* trigonal ScZr₂N₃ [#164]: r2SCAN+SOC near-Fermi-level density of states (DOS, window half-width ≈ 0.2 eV) 0.259 states/eV per atom
* tetragonal Zn₃Ga [#139]: MS2 near-Fermi-level density of states (DOS, window half-width ≈ 0.2 eV) 0.293 states/eV per atom, average band velocity magnitude at EF 14.21 10⁵ m/s
* orthorhombic TaTi₃C₄ [#65]: PBEsol near-Fermi-level density of states (DOS, window half-width ≈ 0.2 eV) 0.239 states/eV per atom, shear modulus (VRH average) 212.7 GPa, Hill-averaged Young's modulus 511.4 GPa, ν_VRH 0.202, longitudinal wave velocity of the polycrystalline aggregate 8.661 km/s, isotropic aggregate VS 5.291 km/s
* Ti6N2O [P-31m]: LDA near-Fermi-level density of states (DOS, window half-width ≈ 0.2 eV) 0.922 states/eV per atom
* trigonal Hf₂TiS₂Se₄ [#156], -1.5% equibiaxial strain in (0001): r2SCAN+rVV10 near-Fermi-level density of states (DOS, window half-width ≈ 0.2 eV) 0.090 states/eV per atom
* tetragonal MgNi₂Al [#123], +1.5% [110] uniaxial strain: HSE06 near-Fermi-level density of states (DOS, window half-width ≈ 0.2 eV) 0.252 states/eV per atom, average band velocity magnitude at EF 10.47 10⁵ m/s, strain energy Es 1.787 meV/atom, tension-positive uniaxial stress 2.461 GPa
* tetragonal ordered Ta₀.₅Nb₀.₅Pd [#123]: optB88-vdW near-Fermi-level density of states (DOS, window half-width ≈ 0.2 eV) 0.824 states/eV per atom
* tetragonal ordered Ba₀.₅Ca₁.₅Zn [#99]: PBEsol+U near-Fermi-level density of states (DOS, window half-width ≈ 0.2 eV) 0.848 states/eV per atom
* orthorhombic PdSn₂ [#58]: r²SCAN near-Fermi-level density of states (DOS, window half-width ≈ 0.2 eV) 0.410 states/eV per atom
* cubic Cr₆PdPtN₂ [#225], +6.75% shear, axes [001] and [110]: r²SCAN (remark: doubtful: two programs disagree under PBEsol) near-Fermi-level density of states (DOS, window half-width ≈ 0.2 eV) 0.585 states/eV per atom, largest on-site spin moment 2.287 Bohr magnetons, strain energy Es -217.8 meV/atom
* trigonal HfNbSi₂C₄ [#156]: PBEsol+SOC near-Fermi-level density of states (DOS, window half-width ≈ 0.2 eV) 0.375 states/eV per atom
* Mg2TiAl [P4/mmm]: HSE06 near-Fermi-level density of states (DOS, window half-width ≈ 0.2 eV) 0.422 states/eV per atom, average band velocity magnitude at EF 4.956 10⁵ m/s, shear modulus (VRH average) 47.87 GPa, Hill-averaged Young's modulus 118.1 GPa, second-order elastic constant C11 108.0 GPa, second-order elastic constant C12 74.73 GPa
* tetragonal Al₃Au₄Zn [#123]: r²SCAN near-Fermi-level density of states (DOS, window half-width ≈ 0.2 eV) 0.226 states/eV per atom
* tetragonal ordered Ba₀.₅Ca₀.₅Eu₂ [#123]: r²SCAN near-Fermi-level density of states (DOS, window half-width ≈ 0.2 eV) 1.485 states/eV per atom, spin polarization around the Fermi energy 49.40 %, shear modulus (VRH average) 7.43 GPa, Hill-averaged Young's modulus 18.71 GPa, second-order elastic constant C11 26.58 GPa, second-order elastic constant C12 -0.77 GPa
* TaZrB4 [P6/mmm]: PBEsol near-Fermi-level density of states (DOS, window half-width ≈ 0.2 eV) 0.217 states/eV per atom, shear modulus (VRH average) 232.9 GPa, Hill-averaged Young's modulus 548.5 GPa, second-order elastic constant C11 603.5 GPa, second-order elastic constant C12 105.0 GPa, second-order elastic constant C13 166.4 GPa
* tetragonal YAg₂Zn₂ [#139]: PBEsol+U near-Fermi-level density of states (DOS, window half-width ≈ 0.2 eV) 0.533 states/eV per atom